DFT results

[r2SCAN] YB3O6 (space group Ibam, #72), +1.2% biaxial strain in the (100) plane: conduction-band effective mass = 1.03 mₑ
[PBE+D3(BJ)] ordered MoS1.5Se0.5 (space group P3m1, #156), -2% uniaxial strain along [0001]: conduction-band effective mass = 0.56 mₑ
[PBE+D3(BJ)] dolomite-type Mg0.5Cd0.5CO3 (space group R-3, #148), +5.4% shear strain between [1-100] and [0001]: conduction-band effective mass = 0.90 mₑ
[PBEsol] brownmillerite-type Sr2In2O5, +1.6% uniaxial strain along [100]: conduction-band effective mass = 0.29 mₑ
[r2SCAN] ordered PbS0.5Se0.25Te0.25 (space group Pm, #6) (remark: doubtful): conduction-band effective mass = 0.29 mₑ
[PBE] ordered Ga0.2Al0.8Sb (space group R3m, #160), +1.5% biaxial strain in the (0001) plane, other dimensions held: conduction-band effective mass = 0.04 mₑ
[PBE] ordered Mg0.25Cd0.25Zn0.5O (space group Pmm2, #25): conduction-band effective mass = 0.15 mₑ
[r²SCAN+D3(BJ)] Se (space group P3121), +1.5% uniaxial strain along [0001], other dimensions held (remark: doubtful: it relaxed to a cell whose proportions differ from the given one's by over 8%): conduction-band effective mass = 0.21 mₑ
[PBE] YScInAlO6 (space group R3, #146), +1.5% uniaxial strain along [1-100]: conduction-band effective mass = 0.45 mₑ
[PBE] ordered Sc0.6In0.4N (space group R-3m, #166), at 4 GPa: conduction-band effective mass = 0.61 mₑ
[vdW-DF2] Ba3TiO5 (space group I4/mcm, #140), +0.5% biaxial strain in the (110) plane (remark: doubtful): conduction-band effective mass = 1.50 mₑ
[PBEsol] ordered In0.5Al0.5N (space group R3m, #160), on the lattice of InGaN2: conduction-band effective mass = 0.11 mₑ
[PBEsol] NaH2As3O9 (space group P-1), +1% biaxial strain in the (001) plane, other dimensions held: conduction-band effective mass = 0.51 mₑ
[PBEsol+D3(BJ)] LiICl2 (space group R-3m, #166): conduction-band effective mass = 1.28 mₑ
[SCAN] ordered PbS0.25Se0.75 (space group Pmm2, #25) (remark: doubtful): conduction-band effective mass = 0.16 mₑ
[PBE] SnSi6C7 (space group I-4m2, #119), +2% biaxial strain in the (001) plane, other dimensions held: conduction-band effective mass = 0.38 mₑ
[GLLB-SC] smithsonite (ZnCO3) (space group R-3c): conduction-band effective mass = 0.71 mₑ
[PBE] CsTlCl3 (space group Fm-3m, #225), -3% biaxial strain in the (001) plane, other dimensions held: conduction-band effective mass = 0.25 mₑ
[r2SCAN] Y2O3 (space group P-42_1c, #114), +1.6% biaxial strain in the (110) plane: conduction-band effective mass = 0.53 mₑ
[WC] GaB2AsSb2 (space group Imm2): conduction-band effective mass = 0.30 mₑ
[PBEsol] InGaC3N6 (space group R3c): conduction-band effective mass = 0.89 mₑ
[PBEsol] MnNiF4 (space group Cmmm, #65) (remark: doubtful): conduction-band effective mass = 2.45 mₑ
[r2SCAN] NaLaTi2O6 (space group Pmm2), at 10 GPa (remark: doubtful): conduction-band effective mass = 0.61 mₑ
[r²SCAN+D3(BJ)] Li2TeO4 (space group Cmcm, #63): conduction-band effective mass = 0.58 mₑ